Computed values

Calculations on gaseous PO(OMe) (name: methoxooxophosphorus) with ωB97M-V//ωB97X-D3(BJ) yield a O 2p share of the orbital emptied by vertical ionization of 60 %, a P 3s share of the orbital emptied by vertical ionization of 18 %, a P 3p share of the orbital emptied by vertical ionization of 13 %, a share of the orbital emptied by vertical ionization that lies outside the free atoms' occupied shells of 4 % and a root-mean-square radius of the orbital emptied by vertical ionization of 1.5 Å.
Calculations on CH3F* on Al/Ni-terminated NiAl(110) with rev-vdW-DF2 (remark: this method missed its lab check) yield an adsorption energy (negative if bound) of -0.25 eV and a formation energy (against CH4(g), HF(g) and H2(g)) of 0.86 eV.
With r2SCAN on HSE06 geometries, we obtain for the H(i)–O(i) complex in zinc-blende SiGe in No. 216 (an ordered alloy, charge 0, spin 1/2, about Cs symmetry, nucleus: Si with 1 H at 1.52 Å, 1 O at 1.63 Å and 2 Ge at 2.35 Å, 3.13 Å from the atom with the most spin) (remark: this charge is never the stable one) a net spin on the atom (in its Voronoi cell) of 0.038 electrons.
With r2SCAN + Landauer transport, we obtain for the N-terminated rock-salt TaN(111) / fcc Rh(111) junction (listed from the bottom up, matched at 3:4 surface cells, strained by up to 0.1%, each crystal's close-packed rows turned from the last one's by 30°) (remark: this method missed its lab check on sharp joins of pure metals; an idealized interface; it has moments that may be an artifact; a lower structure may exist) a specific resistance of 2.12 fΩ m², a mean electron reflection probability (incident from the lower TaN) of 77.5 %, a mean electron reflection probability (incident from the upper Rh) of 82.8 % and a Landauer conductance per area of 0.3781 ×10¹⁵ S/m².
With DFT (r2SCAN), we obtain for an In atom (bonded to 5 O; 3.14 Å from the defect) at interstitial H (charge +1; as a hydroxyl; nearest metals In at 2.7 Å, In at 2.7 Å, In at 2.8 Å, In at 3.0 Å and In at 3.1 Å) in a-In–Ga–Zn–O with cation ratio In:Ga:Zn = 4:1:1 (remark: such values missed their lab check, which had only other elements; a learned potential made the glass; the structure isn't a minimum in HSE06; includes a lasting rearrangement of the glass; the sign means little, as η is near 1) a quadrupole coupling C_Q of ¹¹⁵In of -352 MHz and a field-gradient asymmetry η of 0.91.
With DD-PBE0 on r2SCAN geometries, we obtain for an isolated Ca atom dissolved in a-SiOC (9% C, no H) (mean over cells' lowest sites) (remark: not checked against measurements; the glass is a bond-switching model; a charge between them is left out, as it didn't stay on the guest) a transition level above valence band (+2/0) of 4.56 eV.
With optB88-vdW//rev-vdW-DF2, we obtain for the splitting of surface-bound Ti(CH3CH(CH3)O)(NH3) into Ti(NH3) and CH3CH(CH3)O adsorbates on the nitrogen/titanium-terminated (100) face of TiN (remark: this method puts whole depositions too far uphill) a reaction energy (each species adsorbed separately) of 1.33 eV.
Calculations on O interstitial in amorphous In-Ga-Zn-O (In:Ga:Zn = 3:2:1) (at a site where it rests at charge 0 as a peroxide ion, with O bonded to Ga at 1.93 Å, In at 2.28 Å, and O bonded to In at 2.25 Å) with DD-PBE0 (remark: a learned potential made the glass; not checked against measurements, and a related check on crystals missed; one site in one model; includes a lasting rearrangement of the glass) yield a transition level below conduction band (0/-2) of 1.12 eV and a transition level above valence band (0/-2) of 2.24 eV.
Calculations on the F(C)–V(Si) complex in 4H-silicon carbide (4H polytype, charge +2, spin 3/2, on the hexagonal site of Si and the quasi-cubic site of C, about Cs symmetry, nucleus: C with 4 Si at 1.88 to 1.89 Å, 2.91 Å from the atom with the most spin, mean of 2 alike) with r2SCAN on HSE06 geometries (remark: a state with opposed spins is lower; not HSE06's ground state) yield a net spin on the atom (in its Voronoi cell) of 0.045 electrons.
Calculations on wurtzite AlN alloyed with Ca and Ti at 8.33% and 8.33% of the cation sites, respectively ((0001) film at +2% biaxial strain, one quasi-random Al40Ca4Ti4N48 cell) with DFT (PBEsol) (remark: the same calculation in HSE06 missed its lab check) yield a calculated band gap (counting any defect levels) of 1.7 eV.
With r2SCAN-D4/SMD//B3LYP-D4 with 12 explicit outer waters, we obtain for the reaction of [Fe(C2H7NO)(H2O)5]³⁺ with C2H7NO in water to yield [Fe(C2H8NO)2(OH)2(H2O)2]³⁺ and H2O (ligand, in any protonation state: ethanolamine) (remark: the same calculation in ωB97M-V/SMD missed its lab check; the method's mean absolute error on like measurements is 1.9 log units) a log10 of the binding constant at 25 °C of 5.1.
With rev-vdW-DF2, we obtain for the reaction SiBrCl3* → SiBrCl2* + Cl* on Si-terminated Mo3Si(110) (remark: DFT didn't follow the whole path) a Cl-Si distance in the transition state (breaking bond) of 2.12 Å, a magnitude of the transition state's imaginary frequency (rigid slab) of 88 cm-1, a net Bader charge on the adsorbate in the transition state of -0.23 e and a zero-point correction to the forward barrier of -0.02 eV.
With r2SCAN-D4//ωB97X-D3(BJ), we obtain for the gas-phase dissociative electron attachment e⁻ + NiCp2 → NiCp⁻ + Cp (remark: not checked against measurements; a ground state's spin is unsure) a thermochemical threshold energy at 0 K of 2.90 eV.
With RPBE//r2SCAN+rVV10, we obtain for the etch step (*Si)2SiCl2 → the surface without it + SiCl2(g) (SiCl2 leaving; once the site has reacted with 1 HCl) on (2×1)-reconstructed Si(100) carrying one Cl on every dimer atom (1.18 nm² cell) (remark: not checked against measurements; includes the strain of a crowded layer) a reaction energy (to the adsorbed products, before desorption) of 1.58 eV.
Calculations on gas-phase ligand exchange between MoI4 and Si2H6 to form MoHI3 and SiH3SiH2I with r2SCAN-D4//ωB97X-D3(BJ) (ωB97X-V for some structures) (remark: not checked against measurements) yield an activation enthalpy at 298 K (from separated reactants, triplet path) of 74.7 kJ/mol.
Calculations on the surface reaction CCO_ads → CO_ads + C_ads over Mo(321) with r2SCAN+rVV10//rev-vdW-DF2 (remark: the same calculation in rev-vdW-DF2 missed its lab check) yield an activation barrier from the adsorbed reactant of 0.98 eV.
Calculations on HfO2 + 6.25 at.% Si (cation basis), orthorhombic Pbca, antipolar (stress-free, one quasi-random Hf30Si2O64 cell) with r2SCAN+rVV10 yield a mean Bader charge of Si of 3.27 e, a mean Bader charge of Hf of 2.73 e and a mean Bader charge of O of -1.38 e.
Calculations on cyclo[C(C(CH3)2)CHCHC(CH3)CHCH](ads) + O(ads) → cyclo[C(C(CH2)(CH3))CHCHC(CH3)CHCH](ads) + OH(ads) on Ru(0001) with harmonic transition-state theory on RPBE//rev-vdW-DF2 yield a log10 of the forward rate constant in s⁻¹ (200 °C, per site at unit coverages) of -3.1, a log10 of the forward rate constant in s⁻¹ (300 °C, per site at unit coverages) of -0.4, a log10 of the forward rate constant in s⁻¹ (400 °C, per site at unit coverages) of 1.6 and a log10 of the backward rate constant in s⁻¹ (300 °C, per site at unit coverages) of 2.1.
With ωB97M-V//ωB97X-D3(BJ), we obtain for gaseous Mo(CO)2(NO) (name: dicarbonyl(nitrosyl)molybdenum) (remark: not checked against measurements; unsure, as CCSD(T) disagrees; the double hybrid and the other functionals disagree) an adiabatic electron affinity of 1.57 eV and an anion vertical detachment energy of 1.99 eV.
With r2SCAN+rVV10, we obtain for the reaction Ta-O + H2 → Ta-H + H-O of one molecule with one Ta-O bond in amorphous-phase Ta2O5 (at one 2.02 Å bond picked as typical, with the attacked Ta bonded to 6 O, and the leaving O to 2 Ta at an angle of 167° to the bond) (remark: this method missed its lab check on reaction energies; a learned potential made the glass; other bonds change too; the search is unsure in glasses with a metal; reducing the cations instead may be far more favourable; the attacked bond doesn't fully break) a free energy of reaction (each gas at 1 bar, 25 °C) of 1.77 eV, a free energy of reaction (each gas at 1 bar, 400 °C) of 2.27 eV and a free energy of reaction (each gas at 1 bar, 900 °C) of 2.94 eV.
Calculations on the gas-phase electron-impact dissociative ionization W(CO)5(NH3) + e⁻ → NH3⁺ + W(CO)5 + 2e⁻ with ωB97M-V//ωB97X-D3(BJ) (remark: not checked against measurements) yield a thermochemical threshold energy at 0 K of 11.50 eV.
With hybrid DFT (HSE06), we obtain for an Au(Si) center in quartz (silica) in No. 154 (net spin 1 μB at charge 0 and 0 μB at charge -1) a transition level above valence band (0/-1) of 2.22 eV and a transition level below conduction band (0/-1) of 5.61 eV.
With DFT (r2SCAN), we obtain for an O atom (bonded to 2 In and 1 Ga; 2.86 Å from the defect) at interstitial H (charge +1; as a hydroxyl; nearest metals Ga at 2.4 Å, In at 2.7 Å, Ga at 2.8 Å, In at 2.8 Å and In at 2.8 Å) in a-In–Ga–Zn–O with cation ratio In:Ga:Zn = 4:2:3 (remark: not checked against measurements; a learned potential made the glass; without the cell's charged background, about 0.2 eV higher per unit of positive charge; with the core hole its sign may differ) an initial-state O 1s binding-energy shift (relative to its element's mean in the defect-free film) of -0.25 eV and an initial-state O 1s binding-energy shift (relative to the same atom without the defect) of 0.20 eV.
With harmonic transition-state theory on RPBE//rev-vdW-DF2, we obtain for the surface reaction HCN* → CN* + H* on the Si-terminated PtSi(011) surface (axes b < a < c) (remark: the saddle is mainly another motion than the bond's breaking) a log10 of the forward rate constant in s⁻¹ (200 °C) of 6.0, a log10 of the forward rate constant in s⁻¹ (300 °C) of 7.5, a log10 of the forward rate constant in s⁻¹ (400 °C) of 8.5, a log10 of the backward rate constant in s⁻¹ (300 °C, per site at unit coverages) of 0.8 and a log10 of the reaction probability per collision from the gas (300 °C) of -3.1.